DFT results

At the DFT-r2SCAN level, rhombohedral NaSrPb₃B₃N₆ in R-3m, no. 166 shows an elastic Debye temperature of 332.6 K.